{"compound": "monoclinic zirconium dioxide", "space_group": "P21/c", "system": "yttrium–hydrogen complex (Y_{Zr}–H_{i}), charge -1, spin 1/2, about C1 symmetry, nucleus: Zr with 7 O at 2.05 to 2.29 Å, 5.7 Å from the atom with the most spin", "method": "PBEsol on HSE06 geometries", "remark": "hardly checked against measurements for such a metal; this charge is never the stable one; the orbital term is left out, and may be large; the isotropic part lacks core polarization", "axial ⁹¹Zr hyperfine coupling b (A∥ = a + 2b) [MHz]": 0.56}